## CaNb3O6 [Immm]
DFT (r2SCAN) results
net magnetic moment μ: 0.00 μ_B/atom

## Mo2O5 [I-4]
hybrid DFT (HSE06) results
net magnetic moment μ: 0.06 μ_B/atom

## In2Mo3O12 [Pbcn]
r2SCANh results
net magnetic moment μ: 0.00 μ_B/atom

## GeLa4Te3 [Pm-3m]
r2SCAN+rVV10 results
net magnetic moment μ: 0.00 μ_B/atom

## Cr4K2O13 [Pc]
r2SCAN+U results
net magnetic moment μ: 0.00 μ_B/atom

## La6N5 [C2/m]
DFT (r2SCAN) results
net magnetic moment μ: 0.10 μ_B/atom

## CdCuGaS3 [C2221]
hybrid DFT (HSE06) results
net magnetic moment μ: 0.00 μ_B/atom

## O6Pt3Zn [Cmmm]
r2SCAN+rVV10 results
net magnetic moment μ: 0.00 μ_B/atom

## Er3Ga8Rh3 [Immm]
DFT (r2SCAN) results
remark: 4f moments left out
net magnetic moment μ: 0.00 μ_B/atom

## STeZn2 [Cm]
hybrid DFT (HSE06) results
net magnetic moment μ: 0.00 μ_B/atom

## YAlCO [P63mc]
DFT (r2SCAN) results
net magnetic moment μ: 0.00 μ_B/atom

## Au3BaZn2 [P6/mmm]
DFT (r2SCAN) results
net magnetic moment μ: 0.00 μ_B/atom